{"compound": "Y6Pt5Au", "space_group": "Cmmm", "method": "r²SCAN", "formation enthalpy [eV per atom]": -1.21}
{"compound": "RhKTe2", "space_group": "R-3m", "method": "r2SCAN+rVV10", "formation enthalpy [eV per atom]": -0.73}
{"compound": "Ca2RaAs2", "space_group": "P-3m1", "method": "r2SCAN+rVV10", "formation enthalpy [eV per atom]": -1.36}
{"compound": "C30H40CoN6", "space_group": "P-1", "method": "r2SCAN+rVV10", "formation enthalpy [eV per atom]": -0.08}
{"compound": "NiPbAg2Cl8", "space_group": "P2/m", "method": "r2SCAN+U+rVV10", "formation enthalpy [eV per atom]": -0.78}
{"compound": "AlAu6Cu2", "space_group": "C2/m", "method": "r²SCAN", "formation enthalpy [eV per atom]": -0.13}
{"compound": "Mn5Si3-type V5Si3", "experimental value": "V5Si3 (I4/mcm): formation enthalpy -110.4 kcal/mol, or -0.5984 eV/atom (298 K)", "method": "r²SCAN", "formation enthalpy [eV per atom]": -0.58}
{"compound": "C20H18Cl4N8Pd2", "space_group": "P-1", "method": "r2SCAN+rVV10", "formation enthalpy [eV per atom]": -0.05}